Within rev-vdW-DF2, the reaction Ti(CH3CH(CH2)CH3)Br3* + H* → TiBr3* + CH3CH(CH3)CH3* on Al-terminated γ-TiAl(110) (remark: this method puts whole depositions too far uphill) is found to have a reaction energy (each species adsorbed separately) of 0.00 eV. The reaction Ru(tmm)(CO)3 → Ru(tmm)(CO)2* + CO (Ru(tmm)(CO)3 = tricarbonyl(trimethylenemethane)ruthenium) at a full inhibitor layer of aniline (bound by aniline + OH* → C6H6N* + H2O; 4.2 per nm²), less one molecule per cell, on Cu2O(100) with a bridging OH density of 5.6 nm⁻², as a model of the native oxide on Cu (in-plane cell area 1.43 nm²) was studied in rev-vdW-DF2//r2SCAN+rVV10 (remark: not checked against measurements), where its reaction energy (from the separated reactants to the adsorbed products) equals 1.40 eV and its reaction energy (from the separated reactants to the separated products) equals 1.67 eV. Within optB88-vdW//r2SCAN+rVV10, the reaction Hf(NO3)4 → HfN4O12* (with its ring open) at a full inhibitor layer of butanethiol (bound by BuSH → C4H9* + S* + ½ H2; 2.7 per nm²), less one molecule per cell, on clean tungsten (110) surface (in-plane cell area 1.48 nm²) (remark: not checked against measurements) is found to have a reaction energy (from the separated reactants to the adsorbed products) of -6.07 eV. The reaction CH3* → CH2* + H* (decomposition of an adsorbed fragment; the group's H moves to a surface C atom that is two bonds from its site) at two neighbouring top atoms (C-CH3 and bare C) on otherwise H-covered diamond(111) (0.88 nm² cell) was studied in HSE06-D3(BJ)//r2SCAN+rVV10 (remark: not checked against measurements), where its reaction energy equals 0.04 eV.